DFT results

With RPBE, we obtain for interstitial F at the (110) twin boundary in MnP-type NiSi (1.47 solute atoms per nm²) (remark: not checked against measurements) a segregation energy at the most favorable site relative to the corresponding bulk NiSi site, negative if segregating of -0.85 eV.